HfZrO4 in Pc, N on O's site next to Y on Hf's site, polar orthorhombic phase, Hf and Zr in alternate (001) planes, charge +3, spin 1/2, on the O site with 2 Hf and 1 Zr at a mean 2.11 Å, about C1 symmetry, nucleus: O with 1 N at 1.35 Å, 1 Hf at 2.23 Å, 1 Zr at 2.34 Å and 1 Y at 2.45 Å, 1.35 Å from the atom with the most spin
functional: hybrid DFT (HSE06)
oxygen-17 hyperfine interaction tensor eigenvalue closest to zero: 5.22 MHz
¹⁷O principal hyperfine coupling constant (middle by magnitude): 7.85 MHz
principal component of A(¹⁷O) with the largest absolute value: -65.4 MHz
A_iso^core(¹⁷O): 17.5 MHz

MgO in Fm-3m, Ga on Mg's site next to Sc on Mg's site, charge -1, spin 1/2, about C2v symmetry, nucleus: O with 5 Mg at 2.04 to 2.15 Å and 1 Ga at 2.19 Å, 4.54 Å from the atom with the most spin, mean of 2 alike
functional: hybrid DFT (HSE06)
oxygen-17 hyperfine interaction tensor eigenvalue closest to zero: 9.88 MHz
¹⁷O principal hyperfine coupling constant (middle by magnitude): 10.0 MHz
principal component of A(¹⁷O) with the largest absolute value: 13.0 MHz
A_iso^core(¹⁷O): -0.68 MHz

cubic Y2O3 in Ia-3, Al on Y's site next to N on O's site, charge 0, spin 1/2, on the Y site with 6 O at a mean 2.28 Å, about C1 symmetry, nucleus: O with 4 Y at 2.22 to 2.31 Å, 4.69 Å from the atom with the most spin
functional: hybrid DFT (HSE06)
oxygen-17 hyperfine interaction tensor eigenvalue closest to zero: -2.42 MHz
¹⁷O principal hyperfine coupling constant (middle by magnitude): -2.53 MHz
principal component of A(¹⁷O) with the largest absolute value: -6.37 MHz
A_iso^core(¹⁷O): 0.95 MHz

monoclinic HfO2 in P21/c, Al on Hf's site next to Ti on Hf's site, charge 0, spin 1/2, about C1 symmetry, nucleus: O with 1 Al at 1.85 Å and 2 Hf at 2.03 to 2.13 Å, 2.68 Å from the atom with the most spin
functional: hybrid DFT (HSE06)
remark: a lower, rearranged state exists
oxygen-17 hyperfine interaction tensor eigenvalue closest to zero: -0.91 MHz
¹⁷O principal hyperfine coupling constant (middle by magnitude): -0.98 MHz
principal component of A(¹⁷O) with the largest absolute value: -16.8 MHz
A_iso^core(¹⁷O): 4.17 MHz

θ-Al2O3 in C2/m, monoclinic, F–F defect pair (F_O–F_O), charge +1, spin 1/2, on the O site with 3 Al at a mean 1.83 Å and the O site with 3 Al at a mean 1.79 Å, about C1 symmetry, nucleus: O with 3 Al at 1.76 to 1.88 Å, 3.07 Å from the atom with the most spin
functional: hybrid DFT (HSE06)
remark: this charge is never the stable one
oxygen-17 hyperfine interaction tensor eigenvalue closest to zero: -28.0 MHz
¹⁷O principal hyperfine coupling constant (middle by magnitude): -28.1 MHz
principal component of A(¹⁷O) with the largest absolute value: -40.9 MHz
A_iso^core(¹⁷O): 2.84 MHz

quartz-type GeO2, H–Hf defect pair (H_i–Hf_Ge), charge 0, spin 1/2, about C1 symmetry, nucleus: O with 2 Ge at 1.73 to 1.78 Å, 1.78 Å from the atom with the most spin
functional: hybrid DFT (HSE06)
remark: this charge is never the stable one
oxygen-17 hyperfine interaction tensor eigenvalue closest to zero: -34.6 MHz
¹⁷O principal hyperfine coupling constant (middle by magnitude): -34.9 MHz
principal component of A(¹⁷O) with the largest absolute value: -46.8 MHz
A_iso^core(¹⁷O): 1.99 MHz

monoclinic ZrO2 in P21/c, Mn on Zr's site, charge -1, spin 2, about C1 symmetry, nucleus: O with 2 Zr at 2.00 to 2.08 Å and 1 Mn at 2.18 Å, 2.18 Å from the atom with the most spin
functional: hybrid DFT (HSE06)
oxygen-17 hyperfine interaction tensor eigenvalue closest to zero: -10.6 MHz
¹⁷O principal hyperfine coupling constant (middle by magnitude): -11.2 MHz
principal component of A(¹⁷O) with the largest absolute value: -16.5 MHz
A_iso^core(¹⁷O): 1.41 MHz

beta-Ga2O3, Ca replacing Ga, charge 0, spin 1/2, on the Ga site with 6 O at a mean 2.00 Å, about C1 symmetry, nucleus: O with 3 Ga at 1.84 to 1.97 Å, 2.81 Å from the atom with the most spin
functional: hybrid DFT (HSE06)
oxygen-17 hyperfine interaction tensor eigenvalue closest to zero: -1.80 MHz
¹⁷O principal hyperfine coupling constant (middle by magnitude): -2.06 MHz
principal component of A(¹⁷O) with the largest absolute value: -32.5 MHz
A_iso^core(¹⁷O): 8.43 MHz

bixbyite In2O3 in Ia-3, cubic, Mg–Ge defect pair (Mg_In–Ge_In), charge +1, spin 1/2, on the In site with 6 O at a mean 2.18 Å and the In site with 6 O at a mean 2.19 Å, about C1 symmetry, nucleus: O with 1 Mg at 2.09 Å and 3 In at 2.21 to 2.23 Å, 2.53 Å from the atom with the most spin
functional: hybrid DFT (HSE06)
remark: a lower, rearranged state exists
oxygen-17 hyperfine interaction tensor eigenvalue closest to zero: -5.54 MHz
¹⁷O principal hyperfine coupling constant (middle by magnitude): -5.86 MHz
principal component of A(¹⁷O) with the largest absolute value: -79.2 MHz
A_iso^core(¹⁷O): 21.3 MHz

alpha-quartz SiO2 in P3221, Ge on Si's site next to Zr on Si's site, charge -1, spin 1/2, about C1 symmetry, nucleus: O with 1 Ge at 1.80 Å and 1 Zr at 1.92 Å, 1.8 Å from the atom with the most spin
functional: hybrid DFT (HSE06)
remark: a lower, rearranged state exists
oxygen-17 hyperfine interaction tensor eigenvalue closest to zero: -6.54 MHz
¹⁷O principal hyperfine coupling constant (middle by magnitude): -6.76 MHz
principal component of A(¹⁷O) with the largest absolute value: -19.5 MHz
A_iso^core(¹⁷O): 2.85 MHz

wurtzite ZnO in P63mc, hexagonal, Ni replacing Zn, charge 0, spin 1, about Cs symmetry, nucleus: O with 1 Ni at 1.97 Å and 3 Zn at 1.97 to 1.98 Å, 1.97 Å from the atom with the most spin
functional: hybrid DFT (HSE06)
oxygen-17 hyperfine interaction tensor eigenvalue closest to zero: -13.0 MHz
¹⁷O principal hyperfine coupling constant (middle by magnitude): -14.3 MHz
principal component of A(¹⁷O) with the largest absolute value: -28.4 MHz
A_iso^core(¹⁷O): 3.52 MHz

hexagonal La2O3 in P-3m1, Ti on La's site, charge +2, spin 1/2, about Cs symmetry, nucleus: O with 4 La at 2.37 to 2.44 Å, 2.96 Å from the atom with the most spin, mean of 2 alike
functional: hybrid DFT (HSE06)
oxygen-17 hyperfine interaction tensor eigenvalue closest to zero: 1.19 MHz
¹⁷O principal hyperfine coupling constant (middle by magnitude): 1.30 MHz
principal component of A(¹⁷O) with the largest absolute value: -9.02 MHz
A_iso^core(¹⁷O): 2.73 MHz